DFT results

Zn2SeTe (P3m1), at 0.5 GPa by PBEsol → calculated E_g 0.51 eV; vs measured: ZnSe0.5Te0.5 (alloy, F-43m) at ambient pressure: band gap 2.3 eV
monoclinic MgZn3O4 (No. 6) by PBEsol (remark: without LO-TO splitting) → highest-frequency Γ mode without LO–TO splitting 543 cm-1
Ca2Ir3As (R-3m) by SevenNet-l3i5 (machine-learned potential) → frequency of the lowest Γ-point optical mode (negative values denote imaginary frequencies) -99.48 cm-1
hexagonal FrMnCl3 (No. 194) by r2SCAN+rVV10 (remark: not the ground state) → heat of formation -2.01 eV/atom